Calculated properties

PBEsol predicts that CsLaS2 [R-3m] (+3% biaxial strain in the (0001) plane) has a volume of 33 Å³/atom.

PBE gives BaMnPBi [I4/mmm, No. 139] a shear modulus (Hill average) of 28.09 GPa, a Young's modulus (Hill average) of 69.47 GPa, a largest spin moment on one atom of 3.461 μB, a Poisson's ratio (Hill average) of 0.237, a longitudinal speed of sound in a polycrystal of 3.536 km/s and a transverse speed of sound in a polycrystal of 2.077 km/s.

PW91 gives Sr3CrN3 [P63/m] (at 10 GPa) a density of states within about 0.4 eV of the Fermi level of 0.316 states/eV per atom.

PBE gives Ga3PAsSb [P3m1, No. 156] a volume of 25 Å³/atom.

LDA gives ordered Zn0.5Cd0.5GeO3 [R3, No. 146] a hole mass (harmonic mean over directions) of 2.622 m_e.

SevenNet-l3i5 (machine-learned potential) predicts that Ba2AgSb [Fm-3m, No. 225] (+3% equibiaxial strain in (001), other strain components zero) has an energy relative to the unstrained cell of 12.68 meV/atom and a mean in-plane stress, positive in tension of 1.733 GPa.

PBE gives Ni2AlSe2 [I4/mmm] a density of 5.673 g/cm³, a mean distance to the nearest neighbour of 2.533 Å, a lattice constant a of 3.702 Å, a lattice constant c of 12.91 Å and a mean distance from the Al site to its 8 nearest neighbours of 3.137 Å.

BLYP predicts that HfNbC2 [Imma, No. 74] has a density of states within about 0.4 eV of the Fermi level of 0.306 states/eV per atom.

PBEsol predicts that BiCuCoSn [P3m1, No. 156] has a density of 10.21 g/cm³, a lattice constant a of 4.057 Å, a lattice constant c of 5.138 Å and a mean distance from the Bi site to its 6 nearest neighbours of 2.692 Å.

PBE gives CuZn4O5 [R3m] a density of 5.485 g/cm³, a mean distance to the nearest neighbour of 1.990 Å, a lattice constant a of 3.263 Å, a lattice constant c of 39.91 Å and a mean distance from the Cu site to its 4 nearest neighbours of 1.989 Å.

LDA gives PbSnO2Te [I4mm, No. 107] (remark: doubtful: it includes the strain energy of another functional's geometry) a formation energy of -1.1 eV/atom.

SCAN predicts that CsCrP2Se7 [C2] (+1% uniaxial strain along [100]) has a net magnetic moment of 0.3 μB/atom.

PBEsol gives PbAs2O6 [P-31m, No. 162] (at 7.5 GPa) a volume of 12 Å³/atom.

r2SCAN+D3(BJ) gives ZrReS2Te2 [P-6m2] (at 1 GPa) a volume of 22 Å³/atom.

PBE gives NiPdAl2 [P2_1/m, No. 11] a volume of 14 Å³/atom.

MACE-MPA-0 (machine-learned potential) predicts that Cs2AuGaI6 [P4/mmm, No. 123] has a formation energy of -0.9 eV/atom.

rev-vdW-DF2 gives ordered WS0.75Se1.25 [P3m1, No. 156] (-1% (0001) biaxial strain) a hole mass (harmonic mean over directions) of 0.958 m_e, an energy relative to the unstrained cell of 3.240 meV/atom and a mean in-plane stress, positive in tension of -2.589 GPa.

PW91 gives GeSb2Te4 (GST124) [I-4m2, No. 119] a volume of 32 Å³/atom.

SevenNet-l3i5 (machine-learned potential) gives YTaAg2Cu8 [R3m, No. 160] (-1% (0001) biaxial strain) a volume of 14 Å³/atom.

PBEsol gives YInAl2N4 [Pmmm, No. 47] (at 7.5 GPa) a theoretical band gap of 1.1 eV.

LAK predicts that wüstite (ferrous oxide) (-0.5% (001) biaxial strain) has a net magnetic moment of 2.0 μB/atom.

PBEsol predicts that ordered Ga0.6Al0.4P0.2Sb0.8 [Imm2, No. 44] has a volume of 27 Å³/atom.

PBEsol gives Zr4CBi4 [I4/mmm, No. 139] a density of 7.109 g/cm³, a mean distance to the nearest neighbour of 2.681 Å, a lattice constant a of 4.576 Å, a lattice constant c of 27.06 Å and a mean distance from the Bi site to its first shell of neighbours of 2.997 Å.

PBE predicts that Mg2WGeO6 [R3, No. 146] has a formation energy of -2.1 eV/atom.